First-principles data

crystal	system	theory	remark	infrared intensity (per cell, field normal to the surface) [km/mol]
clean, 2×1-reconstructed (001) face of silicon	band of the rock of CH3 bonded to Si (mixed with the wag of SiH2 bonded to C and Si; 2 modes per cell) at the reacting site after the step SiH3CH3(g) → SiH2CH3* + H* (at the two atoms of one dimer (bare Si and bare Si)), 2.4 nm² surface cell	r2SCAN+rVV10	not checked against measurements; this method's intensities are noisy on Si and Ge, and weak ones by twofold or more; the product may have lower forms	110
amorphous SiO2 slab bearing 4.1 OH per square nanometer of surface	band of the rock of CH3 bonded to N (the lower in wavenumber of 2 such; 3 modes per cell) at the reacting site after the step O-H* + SiMe3(NMe2) → O-SiMe2(NMe2)* + CH4, 1.5 nm² surface cell	r2SCAN+rVV10	not checked against measurements; one small patch, and a learned potential made the glass; noisy force constants; the product may have lower forms	100